First-principles data

We ran DFT-LDA on a neutral magnesium vacancy defect (site 1 of 3) in Mg$_3$CdSn$_2$O$_6$ in Pm (supercell size: 24 atoms, reference: pure elements) (remark: doubtful: it includes the strain energy of another functional's geometry) and found that its defect formation energy is 4.4 eV.